Computed values

rev-vdW-DF2 run on SnGeS4 in I4_1/a, 2D form, 3-layer-thick film finished: valence band maximum below the vacuum level = 5.71 eV
HSE06@PBE run on InI in Cmcm, (001) slab, 9.3 Å thick film finished: valence band maximum below the vacuum level = 5.62 eV